At the HSE06 hybrid DFT level, the (010) surface of Ti2VSi2Ge [Cmmm, orthorhombic] (12.8 Å slab) shows a work function φ of 3.8 eV.
According to HSE06 hybrid DFT, a (001) film of La2Au4Ag3 (about 7 Å thick (on the ordered crystal's own axes)) (remark: doubtful) has a work function φ of 3.7 eV.